First-principles data

Ti6AlSb (titanium aluminum antimonide) (Pm-3) was studied in PBEsol, where its compression modulus equals 124 GPa.
IrZn2Sb (iridium zinc antimonide) (P-3m1) was studied in r2SCAN+rVV10, where its magnetic moment equals 0.00 μB per atom.
LiMgHfNbO6 (R3) was studied in G0W0 from r2SCAN, before the exciton, where its one-shot GW bandgap before subtracting the exciton binding energy equals 6.45 eV.
Within r2SCAN+rVV10, NiCoMoS4 (nickel cobalt molybdenum sulfide) (P4_122) is found to have a magnetic moment of 0.00 μB per atom.
Within r²SCAN, Co2NiAl4 intermetallic (P4/mmm) is found to have an energy by which the lowest altermagnetic ordering is favored over its best non-AM competitor of -11.3 meV per magnetic atom.
MgFe2O4 (magnesium ferrite) (R-3m) was studied in r²SCAN, where its net magnetization μ₀M with unconstrained spin directions equals 0.00 T and its resultant moment per magnetic site with spin orientations relaxed equals 0.00 μ_B.
Within r²SCAN, ZrVZn intermetallic (Pmma) is found to have a formation energy from the elements of -0.18 eV/atom.
Within r²SCAN, Cu2Ti2O5 (copper titanium oxide) (P-1) is found to have a V/N of 11.9 A^3/atom.
Within r²SCAN, Sn5Ru9ReTa3Lu2 (I-4m2) is found to have a V/N of 16.4 A^3/atom.
Al2Sb3F15 (P31m) was studied in r²SCAN, where its magnetic moment equals 0.00 μB per atom.
LaW2N3 (lanthanum tungsten nitride) (C2/m) was studied in r²SCAN, where its formation energy from the elements equals -0.84 eV/atom.
Within r²SCAN, the (11-20) surface plane of Zr2Nb6Fe11 intermetallic (P-6m2) is found to have a surface energy γ of 2.57 J/m2.
Within r2SCAN+rVV10, Y3BiO6 (yttrium bismuth oxide) (P1) is found to have a magnetic moment of 0.00 μB per atom.
Within r²SCAN, the (100) surface plane of ordered BeTe0.75Se0.25 (P-4m2) is found to have a surface energy γ of 0.44 J/m2.
α-tin selenide (Pnma) was studied in vdW-DF3-opt2, where its formation energy from the elements equals -0.47 eV/atom. As measured, SnSe (Pnma) has a formation enthalpy of -88.7 kJ/mol (298.15 K).
Within r²SCAN, HfCo3B2 (hafnium cobalt boride) (R-3m) is found to have a theoretical band gap E_g of 0.00 eV.